Calculated properties

Mg2LaAs2 (P-3m1) | r2SCAN | elastic constant C33 111.7 GPa | elastic constant C44 52.84 GPa | Poisson's ratio (Hill average) 0.241 | longitudinal speed of sound in a polycrystal 5.125 km/s | transverse speed of sound in a polycrystal 2.995 km/s | elastic Debye temperature 342.6 K
ScAuO2 (P63/mmc) | PBEsol | lowest optical phonon at the zone centre (negative if imaginary) 46.03 cm⁻¹